| crystal | case | theory | remark | result |
|---|---|---|---|---|
| α-cristobalite SiO2(101) with 4.9 single silanols per nm² | reaction O-V(C5H5)* + H2O → O-V(OH)* + CpH (co-reactant's ligand exchange; following O-H* + VCp2 → O-V(C5H5)* + CpH; the grafted V is bonded to one O and one OH of the surface), 1.63 nm² cell | transition-state theory on RPBE//r2SCAN+rVV10 | r2SCAN+rVV10 missed its lab check on barriers; a lower path may exist | log₁₀ of the rate of crossing the barrier from the gas, per free site, in s⁻¹, at p = 1 Torr and T = 100 °C -9.9; log₁₀ of the rate of crossing the barrier from the gas, per free site, in s⁻¹, at p = 1 Torr and T = 200 °C -7.5; log₁₀ of the rate of crossing the barrier from the gas, per free site, in s⁻¹, at p = 1 Torr and T = 300 °C -6.0; log₁₀ of the rate of crossing the barrier from the gas, per free site, in s⁻¹, at p = 1 Torr and T = 400 °C -4.9; log k (base 10, s⁻¹) referenced to the adsorbed state, T = 100 °C -2.8; log k (base 10, s⁻¹) referenced to the adsorbed state, T = 200 °C 0.3 |
| H-terminated Ge(001)-(2×1) | reaction SiH3CH3(g) + H* → SiH2CH3* + H2(g) (exchange with a surface group; the two bonds swap partners) at a surface Ge atom, 2.56 nm² cell | transition-state theory on r2SCAN+rVV10 | not checked against measurements | log₁₀ of the rate of crossing the barrier from the gas, per free site, in s⁻¹, at p = 1 Torr and T = 300 °C -15.5; log₁₀ of the rate of crossing the barrier from the gas, per free site, in s⁻¹, at p = 1 Torr and T = 400 °C -12.7; log₁₀ of the rate of crossing the barrier from the gas, per free site, in s⁻¹, at p = 1 Torr and T = 500 °C -10.7; log k (base 10, s⁻¹) referenced to the adsorbed state, T = 300 °C -6.9; log k (base 10, s⁻¹) referenced to the adsorbed state, T = 400 °C -4.0; log k (base 10, s⁻¹) referenced to the adsorbed state, T = 500 °C -1.9 |